Formula  Case  Theory  Result
gas-phase abstraction Ir(EtCp)(chd) + CH3 → Ir(cyclo[C(CH2CH2)CHCHCHCH])(chd) + CH4  chd: 1,3-cyclohexadiene  ωB97X-D3(BJ)  distance between the C and H atoms of the reacting bond in the first reactant 1.10 Å; MBO(C–H) for the reacting bond in the first reactant 0.97; q_Hirshfeld(Ir) in the first reactant 0.15 e; first-reactant Hirshfeld net charge on the reacting C -0.12 e
gaseous CHFBrI⁺  doublet, rearranged, cation of: bromofluoroiodomethane  ωB97X-D3(BJ)  C–H separation 1.088 Å; C–F separation 1.311 Å; C–Br separation 1.927 Å; C–I separation 2.140 Å
gaseous CHCF  -  PBE0-D3(BJ)  d_C-H 1.06 Å; C-C distance 1.19 Å; d_C-F 1.27 Å
Al(C2H5)3···CH3 pre-reaction complex for gas-phase abstraction leading to Al(CH3CH)(C2H5)2 + CH4  spin doublet  ωB97X-D3(BJ)  scissile C–H bond distance 1.11 Å; C–H Mayer BO (bond cleaved in the reaction) 0.90; C–H distance (bond formed in the reaction) 3.24 Å; Mayer bond order (MBO) of the C–H bond created during the reaction 0.00
the gas-phase abstraction Ni(dmap)2 + H → Ni(CH3N(CH3)CH2CH(CH2)O)(dmap) + H2  dmap: 1-dimethylamino-2-propoxide  ωB97X-D3(BJ)  distance between the C and H atoms of the reacting bond in the first reactant 1.10 Å; MBO(C–H) for the reacting bond in the first reactant 0.96; q_Hirshfeld(Ni) in the first reactant 0.17 e; first-reactant Hirshfeld net charge on the reacting C -0.13 e
gas-phase abstraction Ni(tmeda)Cl2 + H → Ni(CH3N(CH3)CH2CHN(CH3)CH3)Cl2 + H2  tmeda: tetramethylethylenediamine  ωB97X-D3(BJ)  distance between the C and H atoms of the reacting bond in the first reactant 1.11 Å; MBO(C–H) for the reacting bond in the first reactant 0.93; q_Hirshfeld(Ni) in the first reactant 0.28 e; first-reactant Hirshfeld net charge on the reacting C -0.02 e
transition state of the gas-phase abstraction Ru(PhEt)(chd) + H → Ru(cyclo[CH2CHCHCHCHCH])(PhEt) + H2  doublet path; PhEt: ethylbenzene, chd: 1,3-cyclohexadiene  ωB97X-D3(BJ)  r(C–H) for the bond being broken 1.29 Å; MBO of the breaking C–H bond 0.55; forming H-H bond distance 1.00 Å; H-H Mayer bond order (forming bond) 0.40
the transition state of the gas-phase abstraction Ir(MeCp)(chd) + O → Ir(cyclo[C(CH2)CHCHCHCH])(chd) + OH  triplet path; chd: 1,3-cyclohexadiene  ωB97X-D3(BJ)  r(C–H) for the bond being broken 1.21 Å; MBO of the breaking C–H bond 0.69; bond-forming O···H distance 1.34 Å; BO_Mayer(O–H) of the forming bond 0.34
gaseous CH  name: methylidyne  ωB97X-D3(BJ)  C–H separation 1.124 Å
reactant complex of the gas-phase abstraction Pt(MeCp)(CH3)3 + OH → Pt(MeCp)(CH2)(CH3)2 + H2O  spin doublet  ωB97X-D3(BJ)  scissile C–H bond distance 1.10 Å; C–H Mayer BO (bond cleaved in the reaction) 0.95; O–H distance (bond formed in the reaction) 2.77 Å; Mayer bond order (MBO) of the O–H bond created during the reaction 0.00
gas-phase reaction CH3CH2SH + Si(O)(OSiH3)3 → CH3CHSH + Si(OH)(OSiH3)3  second reactant: a molecular model of a non-bridging oxygen, which is an Si-O radical; surface modeled: silica  ωB97X-D3(BJ)  distance between the C and H atoms of the reacting bond in the first reactant 1.10 Å; MBO(C–H) for the reacting bond in the first reactant 0.95; first-reactant Hirshfeld net charge on the reacting C -0.09 e
gas-phase abstraction Ni(EtCp)2 + H → Ni(cyclo[C(CH2CH2)CHCHCHCH])(EtCp) + H2  -  ωB97X-D3(BJ)  distance between the C and H atoms of the reacting bond in the first reactant 1.10 Å; MBO(C–H) for the reacting bond in the first reactant 0.97; q_Hirshfeld(Ni) in the first reactant 0.22 e; first-reactant Hirshfeld net charge on the reacting C -0.12 e
the gas-phase abstraction Pt(MeCp)(CH3)3 + H → Pt(cyclo[C(CH2)CHCHCHCH])(CH3)3 + H2  -  ωB97X-D3(BJ)  distance between the C and H atoms of the reacting bond in the first reactant 1.10 Å; MBO(C–H) for the reacting bond in the first reactant 0.95; q_Hirshfeld(Pt) in the first reactant 0.49 e; first-reactant Hirshfeld net charge on the reacting C -0.11 e
gaseous CH2FBr⁺  doublet, cation of: bromofluoromethane  ωB97X-D3(BJ)  centre-to-ligand C–H distance 1.098 Å; C–F separation 1.309 Å; C–Br separation 2.003 Å; Br–C–F interatomic angle 110 °; Br–C–H interatomic angle 102 °; F–C–H interatomic angle 114 °
the gas-phase abstraction Zn(CH3)2 + CH3 → Zn(CH2)(CH3) + CH4  -  ωB97X-D3(BJ)  distance between the C and H atoms of the reacting bond in the first reactant 1.10 Å; MBO(C–H) for the reacting bond in the first reactant 0.96; q_Hirshfeld(Zn) in the first reactant 0.48 e; first-reactant Hirshfeld net charge on the reacting C -0.32 e
Zn(C2H5)2···OH pre-reaction complex for gas-phase abstraction leading to Zn(CH3CH)(C2H5) + H2O  spin doublet  ωB97X-D3(BJ)  scissile C–H bond distance 1.10 Å; C–H Mayer BO (bond cleaved in the reaction) 0.95; O–H distance (bond formed in the reaction) 2.80 Å; Mayer bond order (MBO) of the O–H bond created during the reaction 0.00